Computed values

When Y3GeN (Cmcm) is calculated with r²SCAN, the density is 5.57 g/cm³, the energy above competing phases is 81 meV/atom, the cohesive energy is 5.40 eV/atom and the states at Fermi level is 0.54 per eV per atom.
When TiSn2Se4 (Pbam) is calculated with r²SCAN+rVV10, the density is 5.34 g/cm³, the energy above competing phases is 62 meV/atom and the cohesive energy is 4.01 eV/atom.
When VMo2O6 (#31) is calculated with r²SCAN+U, the density is 5.69 g/cm³, the energy above competing phases is 9 meV/atom and the states at Fermi level is 0.04 per eV per atom.
We ran r²SCAN on HfPd5Si (#123) and found that its density is 11.28 g/cm³, its energy above competing phases is -23 meV/atom, its cohesive energy is 5.32 eV/atom and its states at Fermi level is 0.20 per eV per atom.
When CsLaCdTe3 (#63) is calculated with r²SCAN+rVV10, the density is 5.40 g/cm³, the energy above competing phases is -20 meV/atom and the cohesive energy is 3.68 eV/atom. Measurements on CsLaCdTe3 (Cmcm) find a density of 5.404 g/cm³ (orthorhombic, calculated from X-ray cell).
When Ti4Sb3 (#220) is calculated with r²SCAN, the density is 6.73 g/cm³, the energy above competing phases is 30 meV/atom, the cohesive energy is 4.30 eV/atom and the states at Fermi level is 0.88 per eV per atom.
We ran r²SCAN on Sc4CN (#10) and found that its density is 3.36 g/cm³, its energy above competing phases is 31 meV/atom, its cohesive energy is 5.74 eV/atom and its states at Fermi level is 0.63 per eV per atom.
We ran r²SCAN+rVV10 on YInSe3 (#160) and found that its density is 5.12 g/cm³, its energy above competing phases is 26 meV/atom and its cohesive energy is 4.43 eV/atom.
We ran r²SCAN on GeSiO4 (P3121) and found that its density is 3.50 g/cm³, its energy above competing phases is 41 meV/atom and its cohesive energy is 5.70 eV/atom.
We ran r²SCAN on MgIn3Ru4O16 (P2) and found that its density is 6.24 g/cm³, its energy above competing phases is 27 meV/atom, its cohesive energy is 4.74 eV/atom and its states at Fermi level is 0.14 per eV per atom.
We ran r²SCAN on Y3In (#194) and found that its density is 5.43 g/cm³, its energy above competing phases is 21 meV/atom, its cohesive energy is 4.04 eV/atom and its states at Fermi level is 0.76 per eV per atom.
We ran r²SCAN on InSiS3 (#148) and found that its density is 3.48 g/cm³, its energy above competing phases is 12 meV/atom and its cohesive energy is 3.91 eV/atom.
When nickeline (NiAs) is calculated with r²SCAN, the density is 7.87 g/cm³, the cohesive energy is 4.05 eV/atom and the states at Fermi level is 0.464 per eV per atom. In experiments on NiAs (P63/mmc), the density is 7.776 g/cm³ (niccolite, 298 K, X-ray diffraction).
When LiMgPdSb (F-43m) is calculated with r²SCAN, the density is 6.09 g/cm³, the energy above competing phases is 204 meV/atom, the cohesive energy is 2.98 eV/atom and the states at Fermi level is 0.08 per eV per atom.
When In3AsS3 (#8) is calculated with r²SCAN, the density is 4.56 g/cm³, the energy above competing phases is 26 meV/atom and the cohesive energy is 3.33 eV/atom.
We ran r²SCAN on cubic BaZrO3 (#221) and found that its density is 6.18 g/cm³, its energy above competing phases is -52 meV/atom and its cohesive energy is 6.85 eV/atom. When BaZrO3 (Pm-3m) is measured, the density is 6.232 g/cm³ (perovskite type, X-ray cell volume).
When Zr8C2O (#12) is calculated with r²SCAN+rVV10, the density is 6.45 g/cm³, the energy above competing phases is 64 meV/atom, the cohesive energy is 6.92 eV/atom and the states at Fermi level is 0.48 per eV per atom.
We ran r²SCAN on K2PtTe2 (#71) and found that its density is 5.37 g/cm³, its energy above competing phases is -45 meV/atom and its cohesive energy is 3.35 eV/atom.
When Mo54C (#115) (no spin) is calculated with r²SCAN, the density is 10.10 g/cm³, the cohesive energy is 5.61 eV/atom and the states at Fermi level is 0.591 per eV per atom.
We ran r²SCAN on MoAlGe (#43) and found that its density is 7.25 g/cm³, its energy above competing phases is 9 meV/atom, its cohesive energy is 4.62 eV/atom and its states at Fermi level is 0.58 per eV per atom.
We ran r²SCAN+rVV10 on CaYSbSe4 (#10) and found that its density is 4.80 g/cm³, its energy above competing phases is 35 meV/atom and its cohesive energy is 4.40 eV/atom.
When Cu2ZnGeTe4 (#121) is calculated with r²SCAN, the density is 5.92 g/cm³, the energy above competing phases is 12 meV/atom, the cohesive energy is 3.01 eV/atom and the states at Fermi level is 0.04 per eV per atom. As measured, it has a density of 6.067 g/cm³ (stannite, 300 K, X-ray).
When SrZn4Ge3 (P4/mmm) is calculated with r²SCAN, the density is 6.12 g/cm³, the energy above competing phases is 42 meV/atom, the cohesive energy is 2.66 eV/atom and the states at Fermi level is 0.21 per eV per atom.
When cementite (Fe3C) (Pnma) is calculated with r²SCAN, the density is 7.75 g/cm³, the energy above competing phases is 157 meV/atom, the cohesive energy is 5.25 eV/atom and the states at Fermi level is 0.59 per eV per atom. Experiment gives it a density of 7.69 g/cm³ (X-ray).